Na2CaVCl6 (R3) by r²SCAN+U → average spin moment per V atom including induced moments 3 Bohr magnetons
YFeIrGe2 (I-4m2) by r2SCAN meta-GGA → average spin moment per Fe atom including induced moments 2.32 Bohr magnetons
ScZrAu2Zn2 (P-3m1) by r2SCAN meta-GGA → average spin moment per Zr atom including induced moments 0.84 Bohr magnetons
FeGaCl5 (C2/c) by r²SCAN+U+rVV10 → average spin moment per Fe atom including induced moments 4 Bohr magnetons
CuNiSe2 (Pc) by r2SCAN meta-GGA → average spin moment per Ni atom including induced moments 0.58 Bohr magnetons
Y2IrO6 (P21/c) by r2SCAN meta-GGA → average spin moment per Ir atom including induced moments 2.86 Bohr magnetons
C9H11ClCu2O10 (Cmcm) by r²SCAN+rVV10 → average spin moment per Cu atom including induced moments 1 Bohr magnetons
Ag5Cr2F12 (C2/m) by r²SCAN+U → average spin moment per Cr atom including induced moments 3 Bohr magnetons
LaYIn (P63/mmc) by r2SCAN meta-GGA → average spin moment per La atom including induced moments 0.64 Bohr magnetons, average spin moment per Y atom including induced moments 0.36 Bohr magnetons
CuMnGaSe3 (Cm) by r2SCAN meta-GGA → average spin moment per Mn atom including induced moments 4.93 Bohr magnetons
La2Cu2O5 (Pbam) by r2SCAN meta-GGA → average spin moment per Cu atom including induced moments 0.66 Bohr magnetons
Sr3MnTiO7 (I4mm) by r2SCAN meta-GGA → average spin moment per Mn atom including induced moments 2.95 Bohr magnetons